DFT results

4H-carborundum, In(C), 4H polytype, hexagonal (h) C site, charge -1, no free-carrier scattering, 1e20 defects/cm³
functional: HSE06 (partly with r2SCAN force constants) + T-matrix and Boltzmann transport
remark: the same calculation in r2SCAN missed its lab check on dopants that give free carriers; from a small supercell, whose images affect the defect strongly
mean phonon-defect scattering rate at 2 THz (mass perturbation only): 1.2 ns⁻¹
mean phonon-defect scattering rate at 3 THz (mass perturbation only): 9.6 ns⁻¹
mean phonon-defect scattering rate at 4 THz (mass perturbation only): 66 ns⁻¹
mean phonon-defect scattering rate at 6 THz (mass perturbation only): 320 ns⁻¹
mean phonon-defect scattering rate at 8 THz (mass perturbation only): 81 ns⁻¹
mean phonon-defect scattering rate at 12 THz (mass perturbation only): 74 ns⁻¹